Computed values

Task: estimate the r2SCAN meta-GGA result for a pair made of magnesium at the hafnium position and carbon at the oxygen position in monoclinic hafnium oxide (P21/c) (charge 0, at a 3-fold site of O, C1 symmetry, local vibrational mode: the only one, mainly a stretch of O-C) (remark: its lab check passed, but had no case like this).
Answer: ¹²C→¹³C isotope shift of the harmonic frequency for the defect's C atom -29.1 cm-1 and ¹⁶O → ¹⁸O isotope shift of the harmonic frequency for an O atom 1.33 Å from the defect C atom -26.6 cm-1

Task: estimate the r2SCAN meta-GGA result for C on N's site next to C on Si's site in β-Si3N4 (P63/m) (charge 0, Cs symmetry, local vibrational mode: the 2nd highest of 3, mainly a stretch of N-C, in a phonon gap) (remark: its lab check passed, but had no case like this; may lie within the host's longitudinal optical band).
Answer: change in harmonic wavenumber when both of the defect's carbon-12 atoms are replaced by carbon-13 -7.1 cm-1 and Δω_harm (¹⁴N → ¹⁵N at an N site 1.55 Å from the defect C) -10.3 cm-1

Q: What does r2SCAN meta-GGA give for the hydrogen interstitial in anatase titanium dioxide (charge +1, Cs symmetry, local vibrational mode: the highest of 2, mainly a stretch of O-H)?
A: The change in harmonic wavenumber upon deuteration at the defect's H site is -974.9 cm-1, the ν(H)/ν(D) (harmonic, H → D at the defect) is 1.375 and the ¹⁶O → ¹⁸O isotope shift of the harmonic frequency for an O atom 0.98 Å from the defect H atom is -11.2 cm-1.

Task: estimate the r2SCAN meta-GGA result for a pair made of the copper interstitial and boron at the silicon position in α-quartz silica (P3221) (charge 0, C1 symmetry, local vibrational mode: the 3rd highest of 4, mostly of atoms other than the defect's B, in a phonon gap) (remark: its lab check passed, but had no case like this).
Answer: harmonic vibrational frequency shift on substituting ¹⁰B for the defect's ¹¹B 2.5 cm-1